DFT results

In3Ga2Te5 (space group I4/mmm), (100) surface, 8.6 Å film | r²SCAN | average nearest-neighbor distance 2.903 Å | z_max − z_min of the slab's atomic positions 7.605 Å | shortest interatomic distance 2.785 Å
In₃Ga₂AsSb₄ (space group Cm), (010) slab, 6.7 Å thick layer | r²SCAN | average nearest-neighbor distance 2.640 Å | z_max − z_min of the slab's atomic positions 5.094 Å | shortest interatomic distance 2.419 Å
HfPt₂Se₃Te₃ (space group Cm), 2D slab, 2-layer slab | r2SCAN+D3(BJ) | average nearest-neighbor distance 2.614 Å | separation of the outermost nuclei along the surface normal 9.596 Å | average interlayer spacing 6.180 Å
HgS (mercury sulfide) (space group P4₂/mnm), (100) slab, 14.3 Å thick layer | r²SCAN | average nearest-neighbor distance 2.500 Å | z_max − z_min of the slab's atomic positions 11.73 Å | shortest interatomic distance 2.448 Å
BaSrCu₂Si₂ (space group P3̄m1), (112̄0) slab, 6.1 Å thick layer | r²SCAN | average nearest-neighbor distance 2.602 Å | z_max − z_min of the slab's atomic positions 4.460 Å | shortest interatomic distance 2.251 Å
Ca₅ZnO₆ (space group C2/m), (010) slab, 10.0 Å thick layer | HSE | average nearest-neighbor distance 2.197 Å | z_max − z_min of the slab's atomic positions 8.181 Å | shortest interatomic distance 1.987 Å
Ta₂Ir₂AlSb (space group I4̄2d), (110) slab, 10.7 Å thick layer | r²SCAN | average nearest-neighbor distance 2.565 Å | z_max − z_min of the slab's atomic positions 9.206 Å | shortest interatomic distance 2.487 Å
Ag2CuSnTe4 (space group I-42m), (100) surface, 6.1 Å film | GGA-PBEsol | average nearest-neighbor distance 2.686 Å | z_max − z_min of the slab's atomic positions 6.548 Å | shortest interatomic distance 2.616 Å
Rh₂In₃, thin film exposing the (0001) face, approximately 11 Å thick, with Cd on the outermost In sites | GGA-PBEsol | average nearest-neighbor distance 2.685 Å | separation of the outermost nuclei along the surface normal 9.297 Å | dNN between a substituted site and the rest of the film 2.739 Å
SrTa₂O₆ (strontium metatantalate) (space group P3̄1m), (112̄0) slab, 10.6 Å thick layer | HSE | average nearest-neighbor distance 1.971 Å | z_max − z_min of the slab's atomic positions 9.723 Å | shortest interatomic distance 1.774 Å
SrPtO3 (space group Cmcm), (110) surface, 9.2 Å film | r²SCAN | average nearest-neighbor distance 2.056 Å | z_max − z_min of the slab's atomic positions 8.398 Å | shortest interatomic distance 1.875 Å
Ir₂InGa (space group P4/mmm), (110) slab, 6.3 Å thick layer | r²SCAN | average nearest-neighbor distance 2.622 Å | z_max − z_min of the slab's atomic positions 4.703 Å | shortest interatomic distance 2.497 Å
W₅Mo₇ (space group C2/m), (100) slab, 6.7 Å thick layer | r²SCAN | average nearest-neighbor distance 2.670 Å | z_max − z_min of the slab's atomic positions 4.329 Å | shortest interatomic distance 2.657 Å
Ta₂WMo₆ (space group C2/m), (001) slab, 9.8 Å thick layer | r²SCAN | average nearest-neighbor distance 2.591 Å | z_max − z_min of the slab's atomic positions 8.723 Å | shortest interatomic distance 2.511 Å
NbW₂Mo (space group F4̄3m), (110) slab, 6.7 Å thick layer | r²SCAN | average nearest-neighbor distance 2.699 Å | z_max − z_min of the slab's atomic positions 4.568 Å | shortest interatomic distance 2.663 Å
Sc2Au3Ag, (110) film, about 12 Å thick, with Cu for the outermost Ag | GGA-PBEsol | average nearest-neighbor distance 2.785 Å | separation of the outermost nuclei along the surface normal 9.942 Å | dNN between a substituted site and the rest of the film 2.670 Å
YSc₂Cu (space group Cmcm), (110) slab, 8.5 Å thick layer | r²SCAN | average nearest-neighbor distance 2.652 Å | z_max − z_min of the slab's atomic positions 7.219 Å | shortest interatomic distance 2.583 Å
In3AlSb4 (space group P3m1), (11-20) surface, 4.5 Å film | HSE | average nearest-neighbor distance 2.724 Å | z_max − z_min of the slab's atomic positions 2.981 Å | shortest interatomic distance 2.624 Å
SrLaAu₃ (space group Cmcm), (110) slab, 7.9 Å thick layer | r²SCAN | average nearest-neighbor distance 2.929 Å | z_max − z_min of the slab's atomic positions 6.677 Å | shortest interatomic distance 2.756 Å
CaSbO₄ (space group P1̄), (100) slab, 15.4 Å thick layer | HSE | average nearest-neighbor distance 1.891 Å | z_max − z_min of the slab's atomic positions 14.99 Å | shortest interatomic distance 1.419 Å
Cs₂PdHgCl₆ (space group I4/mmm), (100) slab, 11.1 Å thick layer | HSE | average nearest-neighbor distance 2.569 Å | z_max − z_min of the slab's atomic positions 10.67 Å | shortest interatomic distance 2.288 Å
FeRhS4 (space group P21/c), (010) surface, 5.5 Å film | GGA-PBEsol | average nearest-neighbor distance 2.197 Å | z_max − z_min of the slab's atomic positions 3.969 Å | shortest interatomic distance 2.161 Å
MgCd₂ZnS₄ (space group R3m), (112̄0) slab, 6.0 Å thick layer | HSE | average nearest-neighbor distance 2.391 Å | z_max − z_min of the slab's atomic positions 4.447 Å | shortest interatomic distance 2.255 Å
LaRuSn₃ (space group I4mm), (100) slab, 4.7 Å thick layer | r²SCAN | average nearest-neighbor distance 2.717 Å | z_max − z_min of the slab's atomic positions 3.976 Å | shortest interatomic distance 2.585 Å
MgCdZnSe₃ (space group P6₃mc), (101̄0) slab, 3.6 Å thick layer | HSE | average nearest-neighbor distance 2.459 Å | z_max − z_min of the slab's atomic positions 2.201 Å | shortest interatomic distance 2.383 Å
RhPt₄Al₅ (space group P4/m), (101) slab, 8.5 Å thick layer | r²SCAN | average nearest-neighbor distance 2.485 Å | z_max − z_min of the slab's atomic positions 7.590 Å | shortest interatomic distance 2.433 Å
Nb3W3Mo2 (space group Immm), (100) surface, 9.0 Å film | r²SCAN | average nearest-neighbor distance 2.688 Å | z_max − z_min of the slab's atomic positions 6.919 Å | shortest interatomic distance 2.637 Å
Au₄Ag₅ (space group I4/mmm), (110) slab, 6.1 Å thick layer | r²SCAN | average nearest-neighbor distance 2.863 Å | z_max − z_min of the slab's atomic positions 4.128 Å | shortest interatomic distance 2.855 Å
Ta₄AlGe (space group I422), (100) slab, 9.4 Å thick layer | r²SCAN | average nearest-neighbor distance 2.609 Å | z_max − z_min of the slab's atomic positions 7.373 Å | shortest interatomic distance 2.556 Å
Mg5IrPd4 (space group P4/mmm), (101) surface, 9.3 Å film | r²SCAN | average nearest-neighbor distance 2.649 Å | z_max − z_min of the slab's atomic positions 8.521 Å | shortest interatomic distance 2.592 Å
Sc₃Ru₂Cu (space group P4/mmm), (110) slab, 4.5 Å thick layer | r²SCAN | average nearest-neighbor distance 2.588 Å | z_max − z_min of the slab's atomic positions 2.373 Å | shortest interatomic distance 2.559 Å
CsBr3 (space group Pnma), (010) surface, 13.1 Å film | r²SCAN | average nearest-neighbor distance 2.818 Å | z_max − z_min of the slab's atomic positions 10.12 Å | shortest interatomic distance 2.504 Å